Calculated properties

Within DFT (r2SCAN), polar orthorhombic Hf<sub>0.5</sub>Zr<sub>0.5</sub>O<sub>2</sub> doped with 6.25% Sc (cation-site basis) with both compensating (1.56%) and uncompensated (1.56%) vacancies on the O sites (zero stress, single Hf<sub>15</sub>Zr<sub>15</sub>Sc<sub>2</sub>O<sub>62</sub> SQS, single domain, axis 1 ∥ long axis, axis 3 ∥ P (fluorite reference)) (remark: not checked against measurements) is found to have a stiffness tensor element c<sub>44</sub> of 84 GPa, a stiffness tensor element c<sub>55</sub> of 79 GPa and a stiffness tensor element c<sub>66</sub> of 115 GPa.

Within r²SCAN+rVV10, polar orthorhombic Hf<sub>0.5</sub>Zr<sub>0.5</sub>O<sub>2</sub> doped with 6.25% Al (cation-site basis) with both compensating (1.56%) and uncompensated (3.12%) vacancies on the O sites (zero stress, single Hf<sub>15</sub>Zr<sub>15</sub>Al<sub>2</sub>O<sub>61</sub> SQS, single domain, axis 1 ∥ long axis, axis 3 ∥ P (fluorite reference)) (remark: not checked against measurements) is found to have a stiffness tensor element c<sub>44</sub> of 74 GPa, a stiffness tensor element c<sub>55</sub> of 65 GPa and a stiffness tensor element c<sub>66</sub> of 113 GPa.

Within r²SCAN+rVV10, ferroelectric orthorhombic (Pca2_1) ZrO<sub>2</sub> with 3.12% uncompensated oxygen vacancies (per O site) (Zr<sub>32</sub>O<sub>62</sub> cell, single-domain (001) film at -2% equibiaxial strain, index 1 for the long axis and 3 for the direction of polarization with respect to fluorite) (remark: not checked against measurements) is found to have a stiffness tensor element c<sub>44</sub> of 90 GPa, a stiffness tensor element c<sub>55</sub> of 100 GPa and a stiffness tensor element c<sub>66</sub> of 145 GPa.

Within DFT (r2SCAN), gadolinium-doped HfO<sub>2</sub> in the polar Pca2_1 phase, Gd on 6.25% of cation sites with compensating V_O on 1.56% of O sites ((001) layer strained biaxially by 0%, random alloy modelled by a single Hf<sub>30</sub>Gd<sub>2</sub>O<sub>63</sub> SQS, no domain walls, long axis as 1 and polarization direction as 3, fluorite taken as the nonpolar reference) (remark: not checked against measurements) is found to have a stiffness tensor element c<sub>44</sub> of 90 GPa, a stiffness tensor element c<sub>55</sub> of 80 GPa and a stiffness tensor element c<sub>66</sub> of 119 GPa.

Within DFT (r2SCAN), the polar Pca2₁ phase of Hf<sub>0.5</sub>Zr<sub>0.5</sub>O<sub>2</sub> with 18.8 cat.% Ce (zero stress, single Hf<sub>13</sub>Zr<sub>13</sub>Ce<sub>6</sub>O<sub>64</sub> SQS, single domain, axis 1 ∥ long axis, axis 3 ∥ P (fluorite reference)) (remark: not checked against measurements) is found to have a stiffness tensor element c<sub>44</sub> of 80 GPa, a stiffness tensor element c<sub>55</sub> of 70 GPa and a stiffness tensor element c<sub>66</sub> of 103 GPa.

Within DFT (r2SCAN), polar orthorhombic (Pca21) Hf0.5Zr0.5O2 with Sb on 6.25% of the cation sites and compensating vacancies on 1.56% of the O sites (stress-free, one quasi-random Hf15Zr15Sb2O63 cell, single domain, axis 1 the long one and 3 along the polarization as counted from fluorite) (remark: not checked against measurements) is found to have a stiffness tensor element c<sub>44</sub> of 87 GPa, a stiffness tensor element c<sub>55</sub> of 81 GPa and a stiffness tensor element c<sub>66</sub> of 114 GPa.

Within DFT (LDA), polar orthorhombic Hf<sub>0.5</sub>Zr<sub>0.5</sub>O<sub>2</sub> whose cation sites are 6.25% Y and 6.25% Ga, with 3.12% of the O sites vacant to compensate (zero stress, single Hf<sub>14</sub>Zr<sub>14</sub>Y<sub>2</sub>Ga<sub>2</sub>O<sub>62</sub> SQS, single domain, axis 1 ∥ long axis, axis 3 ∥ P (fluorite reference)) (remark: not checked against measurements) is found to have a stiffness tensor element c<sub>44</sub> of 73 GPa, a stiffness tensor element c<sub>55</sub> of 54 GPa and a stiffness tensor element c<sub>66</sub> of 101 GPa.

HfO<sub>2</sub>:(Al,Ta) in the polar Pca2₁ phase, on 3.12% and 3.12% of cation sites respectively (zero stress, single Hf<sub>30</sub>AlTaO<sub>64</sub> SQS, single domain, axis 1 ∥ long axis, axis 3 ∥ P (fluorite reference)) was studied in DFT (r2SCAN) (remark: not checked against measurements), where its stiffness tensor element c<sub>44</sub> equals 93 GPa, its stiffness tensor element c<sub>55</sub> equals 86 GPa and its stiffness tensor element c<sub>66</sub> equals 128 GPa.

Hf<sub>0.5</sub>Zr<sub>0.5</sub>O<sub>2</sub> (Pca2₁) ((011) layer strained biaxially by +3%, random alloy modelled by a single Hf<sub>16</sub>Zr<sub>16</sub>O<sub>64</sub> SQS, no domain walls, long axis as 1 and polarization direction as 3, fluorite taken as the nonpolar reference) was studied in DFT (LDA) (remark: not checked against measurements), where its stiffness tensor element c<sub>44</sub> equals 86 GPa, its stiffness tensor element c<sub>55</sub> equals 71 GPa and its stiffness tensor element c<sub>66</sub> equals 116 GPa.

Hf<sub>0.5</sub>Zr<sub>0.5</sub>O<sub>2</sub>:(Ga,Nb) in the polar Pca2₁ phase, on 12.5% and 12.5% of cation sites respectively (zero stress, single Hf<sub>12</sub>Zr<sub>12</sub>Ga<sub>4</sub>Nb<sub>4</sub>O<sub>64</sub> SQS, single domain, axis 1 ∥ long axis, axis 3 ∥ P (fluorite reference)) was studied in DFT (r2SCAN) (remark: not checked against measurements; the polar phase is strongly distorted), where its stiffness tensor element c<sub>44</sub> equals 65 GPa, its stiffness tensor element c<sub>55</sub> equals 28 GPa and its stiffness tensor element c<sub>66</sub> equals 72 GPa.

Within r²SCAN+rVV10, polar orthorhombic (Pca21) HfO2 with Tm on 12.5% of the cation sites and compensating vacancies on 3.12% of the O sites (stress-free, one quasi-random Hf28Tm4O62 cell, single domain, axis 1 the long one and 3 along the polarization as counted from fluorite) (remark: not checked against measurements) is found to have a stiffness tensor element c<sub>44</sub> of 80 GPa, a stiffness tensor element c<sub>55</sub> of 62 GPa and a stiffness tensor element c<sub>66</sub> of 107 GPa.

Within hybrid DFT (HSE06), polar orthorhombic (Pca21) HfO2 with Sn on 6.25% of the cation sites and uncompensated vacancies on 1.56% of the O sites (stress-free, one quasi-random Hf30Sn2O63 cell, single domain, axis 1 the long one and 3 along the polarization as counted from fluorite) (remark: not checked against measurements) is found to have a stiffness tensor element c<sub>44</sub> of 92 GPa, a stiffness tensor element c<sub>55</sub> of 78 GPa and a stiffness tensor element c<sub>66</sub> of 121 GPa.

strontium-doped Hf<sub>0.75</sub>Zr<sub>0.25</sub>O<sub>2</sub> in the polar Pca2_1 phase, Sr on 6.25% of cation sites with compensating V_O on 3.12% of O sites (zero stress, single Hf<sub>23</sub>Zr<sub>7</sub>Sr<sub>2</sub>O<sub>62</sub> SQS, single domain, axis 1 ∥ long axis, axis 3 ∥ P (fluorite reference)) was studied in hybrid DFT (HSE06) (remark: not checked against measurements), where its stiffness tensor element c<sub>44</sub> equals 89 GPa, its stiffness tensor element c<sub>55</sub> equals 72 GPa and its stiffness tensor element c<sub>66</sub> equals 103 GPa.

thulium-doped Hf<sub>0.5</sub>Zr<sub>0.5</sub>O<sub>2</sub> in the polar Pca2_1 phase, Tm on 18.8% of cation sites with compensating V_O on 4.69% of O sites (zero stress, single Hf<sub>13</sub>Zr<sub>13</sub>Tm<sub>6</sub>O<sub>61</sub> SQS, single domain, axis 1 ∥ long axis, axis 3 ∥ P (fluorite reference)) was studied in DFT (PBEsol) (remark: not checked against measurements; the polar phase is strongly distorted), where its stiffness tensor element c<sub>44</sub> equals 66 GPa, its stiffness tensor element c<sub>55</sub> equals 58 GPa and its stiffness tensor element c<sub>66</sub> equals 83 GPa.

Within DFT (LDA), polar orthorhombic (Pca21) ZrO2 with Sr on 6.25% of the cation sites and compensating vacancies on 3.12% of the O sites, with the dopants filling adjacent cation planes in turn, normal to the polar phase's c axis (stress-free, Zr30Sr2O62 cell, single domain, axis 1 the long one and 3 along the polarization as counted from fluorite) (remark: not checked against measurements) is found to have a stiffness tensor element c<sub>44</sub> of 73 GPa, a stiffness tensor element c<sub>55</sub> of 69 GPa and a stiffness tensor element c<sub>66</sub> of 97 GPa.

Within DFT (LDA), ZrO<sub>2</sub>:(Ge,Ti) in the polar Pca2₁ phase, on 3.12% and 3.12% of cation sites respectively (zero stress, single Zr<sub>30</sub>GeTiO<sub>64</sub> SQS, single domain, axis 1 ∥ long axis, axis 3 ∥ P (fluorite reference)) (remark: not checked against measurements) is found to have a stiffness tensor element c<sub>44</sub> of 81 GPa, a stiffness tensor element c<sub>55</sub> of 81 GPa and a stiffness tensor element c<sub>66</sub> of 119 GPa.

lutetium-doped ZrO<sub>2</sub> in the polar Pca2_1 phase, Lu on 6.25% of cation sites with compensating V_O on 1.56% of O sites ((111) layer strained biaxially by +2%, random alloy modelled by a single Zr<sub>30</sub>Lu<sub>2</sub>O<sub>63</sub> SQS, no domain walls, long axis as 1 and polarization direction as 3, fluorite taken as the nonpolar reference) was studied in r²SCAN+rVV10 (remark: not checked against measurements), where its stiffness tensor element c<sub>44</sub> equals 73 GPa, its stiffness tensor element c<sub>55</sub> equals 53 GPa and its stiffness tensor element c<sub>66</sub> equals 91 GPa.

polar orthorhombic (Pca21) ZrO2 with Be on 6.25% of the cation sites and compensating vacancies on 3.12% of the O sites (stress-free, one quasi-random Zr30Be2O62 cell, single domain, axis 1 the long one and 3 along the polarization as counted from fluorite) was studied in DFT (PBEsol) (remark: not checked against measurements), where its stiffness tensor element c<sub>44</sub> equals 67 GPa, its stiffness tensor element c<sub>55</sub> equals 69 GPa and its stiffness tensor element c<sub>66</sub> equals 98 GPa.

Within DFT (LDA), the polar Pca2₁ phase of HfO<sub>2</sub> with 3.12 cat.% Ce (zero stress, single Hf<sub>31</sub>CeO<sub>64</sub> SQS, single domain, axis 1 ∥ long axis, axis 3 ∥ P (fluorite reference)) (remark: not checked against measurements) is found to have a stiffness tensor element c<sub>44</sub> of 95 GPa, a stiffness tensor element c<sub>55</sub> of 99 GPa and a stiffness tensor element c<sub>66</sub> of 140 GPa.

Within hybrid DFT (HSE06), Ce-doped o-HfO<sub>2</sub> (Pca2₁) at 12.5% of the cation sites, with the dopants layered in successive adjacent cation planes perpendicular to a (zero stress, Hf<sub>28</sub>Ce<sub>4</sub>O<sub>64</sub> supercell, single domain, axis 1 ∥ long axis, axis 3 ∥ P (fluorite reference)) (remark: not checked against measurements) is found to have a stiffness tensor element c<sub>44</sub> of 94 GPa, a stiffness tensor element c<sub>55</sub> of 82 GPa and a stiffness tensor element c<sub>66</sub> of 121 GPa.

polar orthorhombic (Pca21) ZrO2 with Y on 6.25% of the cation sites and compensating vacancies on 1.56% of the O sites ((001) film at 0% biaxial strain, one quasi-random Zr30Y2O63 cell, single domain, axis 1 the long one and 3 along the polarization as counted from fluorite) was studied in DFT (r2SCAN) (remark: not checked against measurements), where its stiffness tensor element c<sub>44</sub> equals 80 GPa, its stiffness tensor element c<sub>55</sub> equals 72 GPa and its stiffness tensor element c<sub>66</sub> equals 106 GPa.

strontium-doped ZrO<sub>2</sub> in the polar Pca2_1 phase, Sr on 3.12% of cation sites with compensating V_O on 1.56% of O sites ((111) layer strained biaxially by +1%, random alloy modelled by a single Zr<sub>31</sub>SrO<sub>63</sub> SQS, no domain walls, long axis as 1 and polarization direction as 3, fluorite taken as the nonpolar reference) was studied in DFT (LDA) (remark: not checked against measurements), where its stiffness tensor element c<sub>44</sub> equals 80 GPa, its stiffness tensor element c<sub>55</sub> equals 78 GPa and its stiffness tensor element c<sub>66</sub> equals 109 GPa.

magnesium-doped HfO<sub>2</sub> in the polar Pca2_1 phase, Mg on 3.12% of cation sites with compensating V_O on 1.56% of O sites ((111) layer strained biaxially by -3%, random alloy modelled by a single Hf<sub>31</sub>MgO<sub>63</sub> SQS, no domain walls, long axis as 1 and polarization direction as 3, fluorite taken as the nonpolar reference) was studied in DFT (r2SCAN) (remark: not checked against measurements), where its stiffness tensor element c<sub>44</sub> equals 93 GPa, its stiffness tensor element c<sub>55</sub> equals 95 GPa and its stiffness tensor element c<sub>66</sub> equals 134 GPa.

the polar Pca2₁ phase of ZrO<sub>2</sub> with 6.25 cat.% Si ((111) layer strained biaxially by -1%, random alloy modelled by a single Zr<sub>30</sub>Si<sub>2</sub>O<sub>64</sub> SQS, no domain walls, long axis as 1 and polarization direction as 3, fluorite taken as the nonpolar reference) was studied in r²SCAN+rVV10 (remark: not checked against measurements), where its stiffness tensor element c<sub>44</sub> equals 76 GPa, its stiffness tensor element c<sub>55</sub> equals 41 GPa and its stiffness tensor element c<sub>66</sub> equals 92 GPa.

zinc-doped ZrO<sub>2</sub> in the polar Pca2_1 phase, Zn on 3.12% of cation sites with compensating V_O on 1.56% of O sites ((001) layer strained biaxially by 0%, random alloy modelled by a single Zr<sub>31</sub>ZnO<sub>63</sub> SQS, no domain walls, long axis as 1 and polarization direction as 3, fluorite taken as the nonpolar reference) was studied in DFT (LDA) (remark: not checked against measurements), where its stiffness tensor element c<sub>44</sub> equals 79 GPa, its stiffness tensor element c<sub>55</sub> equals 82 GPa and its stiffness tensor element c<sub>66</sub> equals 117 GPa.

barium-doped HfO<sub>2</sub> in the polar Pca2_1 phase, Ba on 6.25% of cation sites with compensating V_O on 3.12% of O sites ((001) layer strained biaxially by 0%, random alloy modelled by a single Hf<sub>30</sub>Ba<sub>2</sub>O<sub>62</sub> SQS, no domain walls, long axis as 1 and polarization direction as 3, fluorite taken as the nonpolar reference) was studied in r²SCAN+rVV10 (remark: not checked against measurements), where its stiffness tensor element c<sub>44</sub> equals 92 GPa, its stiffness tensor element c<sub>55</sub> equals 84 GPa and its stiffness tensor element c<sub>66</sub> equals 112 GPa.

boron-doped ZrO<sub>2</sub> in the polar Pca2_1 phase, B on 6.25% of cation sites with compensating V_O on 1.56% of O sites (zero stress, single Zr<sub>30</sub>B<sub>2</sub>O<sub>63</sub> SQS, single domain, axis 1 ∥ long axis, axis 3 ∥ P (fluorite reference)) was studied in hybrid DFT (HSE06) (remark: not checked against measurements), where its stiffness tensor element c<sub>44</sub> equals 74 GPa, its stiffness tensor element c<sub>55</sub> equals 71 GPa and its stiffness tensor element c<sub>66</sub> equals 104 GPa.

Within DFT (LDA), gallium-doped HfO<sub>2</sub> in the polar Pca2_1 phase, Ga on 18.8% of cation sites with compensating V_O on 4.69% of O sites (zero stress, single Hf<sub>26</sub>Ga<sub>6</sub>O<sub>61</sub> SQS, single domain, axis 1 ∥ long axis, axis 3 ∥ P (fluorite reference)) (remark: not checked against measurements) is found to have a stiffness tensor element c<sub>44</sub> of 77 GPa, a stiffness tensor element c<sub>55</sub> of 57 GPa and a stiffness tensor element c<sub>66</sub> of 97 GPa.

holmium-doped Hf<sub>0.5</sub>Zr<sub>0.5</sub>O<sub>2</sub> in the polar Pca2_1 phase, Ho on 6.25% of cation sites with compensating V_O on 1.56% of O sites (zero stress, single Hf<sub>15</sub>Zr<sub>15</sub>Ho<sub>2</sub>O<sub>63</sub> SQS, single domain, axis 1 ∥ long axis, axis 3 ∥ P (fluorite reference)) was studied in DFT (PBEsol) (remark: not checked against measurements), where its stiffness tensor element c<sub>44</sub> equals 81 GPa, its stiffness tensor element c<sub>55</sub> equals 77 GPa and its stiffness tensor element c<sub>66</sub> equals 112 GPa.

Within hybrid DFT (HSE06), cadmium-doped Hf<sub>0.5</sub>Zr<sub>0.5</sub>O<sub>2</sub> in the polar Pca2_1 phase, Cd on 6.25% of cation sites with compensating V_O on 3.12% of O sites (zero stress, single Hf<sub>15</sub>Zr<sub>15</sub>Cd<sub>2</sub>O<sub>62</sub> SQS, single domain, axis 1 ∥ long axis, axis 3 ∥ P (fluorite reference)) (remark: not checked against measurements) is found to have a stiffness tensor element c<sub>44</sub> of 82 GPa, a stiffness tensor element c<sub>55</sub> of 74 GPa and a stiffness tensor element c<sub>66</sub> of 107 GPa.

lead-doped ZrO<sub>2</sub> in the polar Pca2_1 phase, Pb on 9.38% of cation sites with compensating V_O on 4.69% of O sites (zero stress, single Zr<sub>29</sub>Pb<sub>3</sub>O<sub>61</sub> SQS, single domain, axis 1 ∥ long axis, axis 3 ∥ P (fluorite reference)) was studied in DFT (LDA) (remark: not checked against measurements), where its stiffness tensor element c<sub>44</sub> equals 72 GPa, its stiffness tensor element c<sub>55</sub> equals 72 GPa and its stiffness tensor element c<sub>66</sub> equals 88 GPa.

gallium-doped ZrO<sub>2</sub> in the polar Pca2_1 phase, Ga on 12.5% of cation sites with compensating V_O on 3.12% of O sites ((001) layer strained biaxially by 0%, random alloy modelled by a single Zr<sub>28</sub>Ga<sub>4</sub>O<sub>62</sub> SQS, no domain walls, long axis as 1 and polarization direction as 3, fluorite taken as the nonpolar reference) was studied in DFT (PBEsol) (remark: not checked against measurements; the polar phase is strongly distorted), where its stiffness tensor element c<sub>44</sub> equals 60 GPa, its stiffness tensor element c<sub>55</sub> equals 44 GPa and its stiffness tensor element c<sub>66</sub> equals 58 GPa.